Crystal  System  Theory  Remark  Result
glassy Ga2O3  Ga atom (bonded to 4 O; 3.43 Å from the defect) at an O vacancy holding one H (charge -1; as H on metal; the missing O was bonded to 3 Ga; nearest metals Ga at 1.4 Å, Ga at 1.7 Å, Ga at 2.1 Å, Ga at 3.1 Å and Ga at 3.5 Å)  HSE06 on r²SCAN geometries  such values missed their lab check; a learned potential made the glass; metals trap two of the electrons  ⁷¹Ga quadrupole coupling constant (C_Q) 10.0 MHz
amorphous In-Ga oxide (In:Ga = 1:5)  Ga atom (bonded to 4 O at 1.80 to 1.88 Å) (the higher in coupling of 2 such), defect-free, quenched sample 4  LAK on r²SCAN geometries  such values missed their lab check; a learned potential made the glass  ⁷¹Ga quadrupole coupling constant (C_Q) 25.0 MHz
amorphous mixed oxide of indium, gallium and zinc in the atomic proportions 1:3:2  Ga atom (bonded to 4 O; 3.68 Å from the defect) at interstitial H (charge +1; as a hydroxyl; nearest metals Ga at 2.4 Å, In at 2.6 Å, Ga at 2.7 Å, Zn at 2.9 Å and Ga at 3.2 Å)  r²SCAN  such values missed their lab check; a learned potential made the glass  ⁷¹Ga quadrupole coupling constant (C_Q) 22.4 MHz; η (EFG) 0.54
amorphous Ga-Zn oxide (Ga:Zn = 1:2)  Ga atom (bonded to 5 O; 3.47 Å from the defect) at an O vacancy holding one H (charge +1; as H on metal; the missing O was bonded to 4 Zn; nearest metals Zn at 1.7 Å, Zn at 1.9 Å, Zn at 2.1 Å, Zn at 2.4 Å and Zn at 3.4 Å)  LAK on r²SCAN geometries  such values missed their lab check; a learned potential made the glass  ⁷¹Ga quadrupole coupling constant (C_Q) 21.3 MHz
a-GaZnO (Ga:Zn = 5:1)  Ga atom (bonded to 5 O; 2.56 Å from the defect) at interstitial H (charge -1; as a hydroxyl; nearest metals Ga at 2.3 Å, Ga at 2.5 Å, Ga at 2.6 Å, Zn at 2.7 Å and Ga at 2.9 Å)  r²SCAN  such values missed their lab check; a learned potential made the glass; metals trap two of the electrons  ⁷¹Ga quadrupole coupling constant (C_Q) -13.3 MHz; η (EFG) 0.53
amorphous In-Ga oxide (In:Ga = 1:2)  Ga atom (bonded to 4 O; 3.99 Å from the defect) at an O vacancy holding one H (charge -1; as H on metal; the missing O was bonded to 1 In and 3 Ga; nearest metals Ga at 1.7 Å, Ga at 1.9 Å, Ga at 2.2 Å, In at 2.5 Å and Ga at 3.4 Å)  r²SCAN  such values missed their lab check; a learned potential made the glass; it may ionize in a larger cell; metals trap two of the electrons, and in HSE06 such forms are almost never as stable as charge +1  ⁷¹Ga quadrupole coupling constant (C_Q) -21.9 MHz; η (EFG) 0.79
amorphous Ga-Zn oxide (Ga:Zn = 1:1)  Ga atom (bonded to 4 O at 1.80 to 1.88 Å), defect-free, quenched sample 3  r²SCAN with semicore states  such values missed their lab check; a learned potential made the glass  ⁷¹Ga quadrupole coupling constant (C_Q) 15.2 MHz
amorphous In-Ga-Zn oxide (In:Ga:Zn = 1:3:6)  Ga atom (bonded to 5 O; 3.44 Å from the defect) at an O vacancy holding one H (charge -1; as H on metal; the missing O was bonded to 1 In, 1 Ga and 2 Zn; nearest metals Zn at 1.9 Å, Zn at 2.0 Å, Ga at 2.0 Å, In at 2.2 Å and Zn at 2.8 Å)  HSE06 on r²SCAN geometries  such values missed their lab check; a learned potential made the glass; it may ionize in a larger cell; metals trap two of the electrons, and in HSE06 such forms are almost never as stable as charge +1  ⁷¹Ga quadrupole coupling constant (C_Q) -15.2 MHz
a-InGaO (In:Ga = 3:1)  Ga atom (bonded to 4 O; 2.78 Å from the defect) at interstitial H (charge +1; as a hydroxyl; nearest metals In at 2.4 Å, In at 2.6 Å, Ga at 2.8 Å, In at 2.8 Å and In at 3.0 Å)  HSE06 on r²SCAN geometries  such values missed their lab check; a learned potential made the glass; includes a lasting rearrangement of the glass  ⁷¹Ga quadrupole coupling constant (C_Q) 27.1 MHz
amorphous mixed oxide of indium, gallium and zinc in the atomic proportions 2:1:3  Ga atom (bonded to 5 O at 1.91 to 2.10 Å), pristine, quenched model 5  r²SCAN with semicore states  such values missed their lab check; a learned potential made the glass  ⁷¹Ga quadrupole coupling constant (C_Q) 15.1 MHz
a-GaZnO (Ga:Zn = 2:1)  Ga atom (bonded to 4 O at 1.78 to 1.92 Å), pristine, quenched model 6  LAK on r²SCAN geometries  such values missed their lab check; a learned potential made the glass  ⁷¹Ga quadrupole coupling constant (C_Q) -29.6 MHz
amorphous mixed oxide of indium, gallium and zinc in the atomic proportions 1:4:1  Ga atom (bonded to 5 O at 1.86 to 2.06 Å), pristine, quenched model 4  LAK on r²SCAN geometries  such values missed their lab check; a learned potential made the glass  ⁷¹Ga quadrupole coupling constant (C_Q) -12.3 MHz
amorphous mixed oxide of indium, gallium and zinc in the atomic proportions 3:2:1  Ga atom (bonded to 4 O at 1.81 to 1.88 Å) (the higher in coupling of 2 such), pristine, quenched model 4  LAK on r²SCAN geometries  such values missed their lab check; a learned potential made the glass  ⁷¹Ga quadrupole coupling constant (C_Q) 12.8 MHz
a-InGaO (In:Ga = 1:1)  Ga atom (bonded to 4 O; 3.86 Å from the defect) at an O vacancy holding one H (charge -1; as H on metal; the missing O was bonded to 3 In and 1 Ga; nearest metals Ga at 1.5 Å, In at 2.4 Å, In at 2.4 Å, In at 2.5 Å and Ga at 3.6 Å)  HSE06 on r²SCAN geometries  such values missed their lab check; a learned potential made the glass; it may ionize in a larger cell; metals trap two of the electrons, and in HSE06 such forms are almost never as stable as charge +1  ⁷¹Ga quadrupole coupling constant (C_Q) 15.9 MHz
amorphous mixed oxide of indium, gallium and zinc in the atomic proportions 2:1:1  Ga atom (bonded to 4 O; 3.96 Å from the defect) at an O vacancy (charge 0; the missing O was bonded to 1 In and 2 Ga; nearest metals In at 1.6 Å, Ga at 1.7 Å, Ga at 2.2 Å, Zn at 3.4 Å and Zn at 3.5 Å)  HSE06 on r²SCAN geometries  such values missed their lab check; a learned potential made the glass  ⁷¹Ga quadrupole coupling constant (C_Q) -12.4 MHz
reduced-density amorphous InGaZnO4 (ρ = 5.24 g cm⁻³)  Ga atom (neighbours O at 1.84, 1.86 and 1.89 Å; H at 1.53 Å; nearest metal Zn at 2.85 Å; 1.53 Å from the defect) at an O vacancy with one H 3.9 Å away (charge -1; as H on metal; the missing O was bonded to 2 In and 1 Ga; the metals nearest to the vacant site are In at 1.6 Å, In at 2.0 Å, In at 2.9 Å, In at 3.5 Å and Ga at 3.5 Å)  LAK on r²SCAN geometries  such values missed their lab check; a learned potential made the glass; metals trap two of the electrons, and in HSE06 such forms are almost never as stable as charge +1  ⁷¹Ga quadrupole coupling constant (C_Q) -26.9 MHz; η (EFG) 0.09
amorphous mixed oxide of indium, gallium and zinc in the atomic proportions 5:1:3  Ga atom (with a share of the trapped electrons; neighbours O at 1.84, 1.92 and 1.98 Å; nearest metal In at 2.86 Å; 1.84 Å from the defect) at an O vacancy holding one H (charge -1; as H on metal; the missing O was bonded to 2 In, 1 Ga and 1 Zn; nearest metals Ga at 1.8 Å, In at 2.1 Å, In at 2.2 Å, Zn at 2.2 Å and In at 3.5 Å)  r²SCAN  such values missed their lab check; a learned potential made the glass; it may ionize in a larger cell; metals trap two of the electrons, and in HSE06 such forms are almost never as stable as charge +1  ⁷¹Ga quadrupole coupling constant (C_Q) -20.0 MHz; η (EFG) 0.58
amorphous mixed oxide of indium, gallium and zinc in the atomic proportions 2:3:1  Ga atom (bonded to 4 O at 1.80 to 1.86 Å) (the lower in coupling of 2 such), pristine, quenched model 7  r²SCAN with semicore states  such values missed their lab check; a learned potential made the glass  ⁷¹Ga quadrupole coupling constant (C_Q) -9.9 MHz
amorphous In-Ga-Zn oxide (In:Ga:Zn = 3:1:1)  Ga atom (neighbours O at 1.88, 1.96, 1.96 and 2.01 Å; H at 1.66 Å; nearest metal In at 2.95 Å; 1.66 Å from the defect) at an O vacancy with one H 2.8 Å away (charge -1; as H on metal; the missing O was bonded to 3 In and 1 Ga; the metals nearest to the vacant site are Ga at 1.4 Å, In at 2.0 Å, In at 2.5 Å, In at 3.6 Å and Ga at 3.9 Å)  HSE06 on r²SCAN geometries  such values missed their lab check; a learned potential made the glass; metals trap two of the electrons, and in HSE06 such forms are almost never as stable as charge +1  ⁷¹Ga quadrupole coupling constant (C_Q) 14.4 MHz; η (EFG) 0.27
amorphous In-Ga oxide (In:Ga = 2:1)  Ga atom (bonded to 4 O; 2.15 Å from the defect) at an O vacancy with one H 2.6 Å away (charge -1; as H on metal; the missing O was bonded to 2 In and 1 Ga; the metals nearest to the vacant site are In at 1.4 Å, In at 1.9 Å, Ga at 2.2 Å, In at 3.4 Å and In at 3.4 Å)  r²SCAN  such values missed their lab check; a learned potential made the glass; metals trap two of the electrons, and in HSE06 such forms are almost never as stable as charge +1  ⁷¹Ga quadrupole coupling constant (C_Q) -8.0 MHz; η (EFG) 0.61